{"formula": "triclinic CuFO3P", "sg": "P-1, triclinic", "xc": "r²SCAN+U+rVV10", "compression modulus [GPa]": 40}
{"formula": "brownmillerite Fe2O5Sr2", "sg": "Ima2, orthorhombic", "xc": "r²SCAN+U+rVV10", "compression modulus [GPa]": 132}
{"formula": "rhombohedral NSSc2", "sg": "R-3m, rhombohedral", "xc": "r2SCAN", "compression modulus [GPa]": 147}
{"formula": "rhombohedral ordered Sn0.5Ge0.5Te", "sg": "R3m, rhombohedral", "xc": "r²SCAN+rVV10", "compression modulus [GPa]": 36}